Calculated properties

Q: What does harmonic transition-state theory on r2SCAN+rVV10//rev-vdW-DF2 give for the reaction Rh(C2H4)(Cp)* → Rh(Cp)* + C2H4* on Rh(100) (remark: the same calculation in rev-vdW-DF2 missed its lab check on barriers; the barrier may be far too high, as the path may not begin at the reactant's lowest pose)?
A: The common logarithm of the rate constant of the back reaction in s⁻¹ per site, at 300 °C and unit coverages is 9.8.

Task: estimate the HSE06 result for As on Si's site next to vanadium (V, which isn't a vacancy) on Si's site in 4H-SiC (space group P63mc) (on the hexagonal site of Si and the quasi-cubic site of Si, net spin 0 μB at charge +2 and 1 μB at charge +1) (remark: the pair isn't bound at some charges; such values missed their lab check).
Answer: lattice relaxation energy in charge state +2, starting from the relaxed structure of charge state +1 0.34 eV, mean number of phonons emitted (Huang–Rhys factor) on relaxing in charge state +2 from the charge +1 geometry 4.2, effective mode energy in charge state +2, one-dimensional +2/+1 configuration coordinate 73 meV, lattice relaxation energy in charge state +1, starting from the relaxed structure of charge state +2 0.34 eV, mean number of phonons emitted (Huang–Rhys factor) on relaxing in charge state +1 from the charge +2 geometry 4.3 and effective mode energy in charge state +1, one-dimensional +2/+1 configuration coordinate 72 meV

Q: What does binary-encounter-Bethe (BEB) theory on G0W0 levels//ωB97X-D3(BJ) give for gaseous SiFI (name: fluoroiodosilylene) (remark: not checked against measurements)?
A: The Maxwellian electron-impact ionization rate coefficient at T_e = 2 eV is 4.5e-16 m³/s, the Maxwellian electron-impact ionization rate coefficient at T_e = 3 eV is 3.3e-15 m³/s, the Maxwellian electron-impact ionization rate coefficient at T_e = 5 eV is 1.8e-14 m³/s and the Maxwellian electron-impact ionization rate coefficient at T_e = 10 eV is 8.2e-14 m³/s.

Q: What does LAK with a full core hole on r2SCAN geometries give for an O atom (neighbours Ga at 1.83 Å (which has 4 O), Zn at 1.88 Å (4 O), Zn at 1.92 Å (4 O); 3.75 Å from the defect) at an O vacancy (charge +2; the missing O was bonded to 1 Ga and 2 Zn; nearest metals Zn at 2.4 Å, Ga at 2.4 Å, Zn at 3.0 Å, Zn at 3.2 Å and Zn at 3.5 Å) in amorphous Ga-Zn oxide (Ga:Zn = 1:2) (remark: such values missed their lab check; a learned potential made the glass)?
A: The O K-edge XAS onset shift vs. the same atom in the defect-free structure is -0.55 eV and the centre-of-gravity shift of the O K-edge absorption spectrum with respect to the same atom in the defect-free cell is 0.13 eV.

Q: What does PBEsol ΔSCF on r2SCAN+rVV10 geometries give for a Si atom (bonded to 4 Br) of intact adsorbed SiBr4 on clean Ru(0001) (adsorbed at a surface density of 0.99 × 10¹⁴ per cm²) (remark: its lab check passed, but had no case like this; at best metastable, as a reacted form is lower)?
A: The Si 2p3/2 binding energy (referenced to the Fermi level, calibrated to one measured line) is 101.64 eV.

Q: What does BEEF-vdW on rev-vdW-DF2 geometries give for an ordered monolayer of the alcohol C4H10O (R-OH → RO* + ½ H2, R = butyl) on clean Au(111) (coverage 3.92 molecules nm⁻², 2 per surface cell) (remark: this kind of calculation missed its lab check; such changes were mostly too negative; without the herringbone reconstruction)?
A: The WF shift vs. uncoated substrate is -0.81 eV.

Task: estimate the r2SCAN+rVV10 result for the reaction Cl* → Cl(g) (desorption of a radical) at a surface As atom on otherwise clean AlAs(001)-c(4×4)β (a neighbouring As bears nothing, the dimer is the middle one of its block, 1.28 nm² cell) (remark: includes a rearrangement of the surface; the surface rearranged as it relaxed).
Answer: d_As-Cl of the breaking bond, before rupture 2.22 Å

Q: What does HSE06 give for Ge substituting for Al paired with Hf substituting for Al in wurtzite AlN (space group P6₃mc) (charge +1, spin 1/2, about C1 symmetry, nucleus: Hf with 4 N at 2.02 to 2.08 Å, part of the defect, 2.89 Å from the atom with the most spin) (remark: this charge is never the stable one; the isotropic part lacks core polarization)?
A: The ¹⁷⁷Hf Fermi contact hyperfine interaction is 54.9 MHz and the axial part (A∥ − A_iso)/2 of the ¹⁷⁷Hf hyperfine tensor is 18.6 MHz.